First-principles data

* bare W(110) surface, bis(ethylcyclopentadienyl)ruthenium adsorbed on a full inhibitor layer of butanethiol (bound by BuSH → C4H9* + S* + ½ H2; 2.7 per nm²), less one molecule per cell,, 1.48 nm² cell: r²SCAN+rVV10 shortest distance from the molecule's C to the surface's W 2.28 Å, shortest distance from the molecule's Ru to the surface's W 2.48 Å, height of the precursor's Ru above the undisturbed layer's top heavy atom -2.6 Å, net Bader charge of the adsorbed molecule -1.30 e